- monoclinic ClHgPo (space group C2/m, no. 12): HSE06 computed smallest valence-to-conduction band separation at the same k-point 0.87 eV, computed Eg (with SOC) 0.55 eV, computed SOC-corrected minimum direct gap 0.75 eV
- tetragonal Na3O4RbSn (space group I41/a, no. 88): HSE06 computed smallest valence-to-conduction band separation at the same k-point 3.99 eV, computed Eg (with SOC) 3.97 eV, computed SOC-corrected minimum direct gap 3.97 eV
- orthorhombic Cd2Cl5Na (space group Cmcm, no. 63): HSE06 computed smallest valence-to-conduction band separation at the same k-point 4.21 eV, computed Eg (with SOC) 4.10 eV
- orthorhombic Br5CsPu2 (space group Immm, no. 71): r2SCAN+rVV10 computed smallest valence-to-conduction band separation at the same k-point 0.13 eV, computed Eg (with SOC) 0.00 eV
- orthorhombic Ag2Cl5V (space group Imm2, no. 44): HSE06 computed smallest valence-to-conduction band separation at the same k-point 2.37 eV
- cubic Cl6Fr2Np (space group Fm-3m, no. 225): r2SCAN+rVV10 computed smallest valence-to-conduction band separation at the same k-point 1.81 eV, computed Eg (with SOC) 1.66 eV
- tetragonal BiCu2F8Rb (space group I422, no. 97): r2SCAN+U computed smallest valence-to-conduction band separation at the same k-point 3.25 eV, computed Eg (with SOC) 2.95 eV
- triclinic N2O11Zr7 (space group P1, no. 1): r2SCAN computed smallest valence-to-conduction band separation at the same k-point 3.67 eV
- Rb3LiCd2H8 (space group P-3m1): HSE06 computed smallest valence-to-conduction band separation at the same k-point 5.10 eV, computed Eg (with SOC) 4.70 eV
- K3Ge2Nb3O13 (space group P-62m): HSE06 computed smallest valence-to-conduction band separation at the same k-point 3.96 eV, computed Eg (with SOC) 3.96 eV
- triclinic O12Sc4Zr3 (space group P-1, no. 2): HSE06 computed smallest valence-to-conduction band separation at the same k-point 5.87 eV, computed Eg (with SOC) 5.82 eV
- triclinic Bi2MnO6Tl (space group P1, no. 1): HSE06 computed smallest valence-to-conduction band separation at the same k-point 2.41 eV, computed Eg (with SOC) 2.28 eV
- triclinic BrGaI (space group P1, no. 1): HSE06 computed smallest valence-to-conduction band separation at the same k-point 2.91 eV, computed Eg (with SOC) 2.68 eV, computed SOC-corrected minimum direct gap 2.71 eV
- monoclinic BFSe (space group P21/m, no. 11): HSE06 computed smallest valence-to-conduction band separation at the same k-point 3.15 eV, computed Eg (with SOC) 2.96 eV
- triclinic CeCl8Li2Pb (space group P-1, no. 2): HSE06 computed smallest valence-to-conduction band separation at the same k-point 2.19 eV, computed Eg (with SOC) 2.01 eV, computed SOC-corrected minimum direct gap 2.04 eV
- orthorhombic NiO4SnZn (space group Imma, no. 74): HSE06 computed smallest valence-to-conduction band separation at the same k-point 2.61 eV, computed Eg (with SOC) 2.61 eV
- orthorhombic Cu8GeS6 (space group Pmn21, no. 31): r2SCAN computed smallest valence-to-conduction band separation at the same k-point 0.99 eV
- monoclinic HoNa3Nd2Se6 (space group C2/m, no. 12): HSE06 (remark: 4f levels left out) computed smallest valence-to-conduction band separation at the same k-point 2.96 eV
- CsNa2LaCl6 (space group R3): HSE06 computed smallest valence-to-conduction band separation at the same k-point 6.60 eV, computed Eg (with SOC) 6.52 eV, computed SOC-corrected minimum direct gap 6.55 eV
- cubic Cl6Cs2Pa (space group Fm-3m, no. 225): r2SCAN+rVV10 computed smallest valence-to-conduction band separation at the same k-point 1.32 eV, computed Eg (with SOC) 1.12 eV
- tetragonal Cl5Cs3Zn (space group I4/mcm, no. 140): HSE06 computed smallest valence-to-conduction band separation at the same k-point 5.88 eV, computed Eg (with SOC) 5.85 eV
- trigonal CsGaMo2O8 (space group P-3m1, no. 164): HSE06 computed smallest valence-to-conduction band separation at the same k-point 5.63 eV, computed Eg (with SOC) 5.57 eV
- monoclinic Al(OH)2At·2H2O (space group C2/c, no. 15): HSE06 computed smallest valence-to-conduction band separation at the same k-point 4.59 eV, computed Eg (with SOC) 3.79 eV, computed SOC-corrected minimum direct gap 3.79 eV
- rhombohedral CeNa3Pu3S8 (space group R-3m, no. 166): HSE06 computed smallest valence-to-conduction band separation at the same k-point 1.38 eV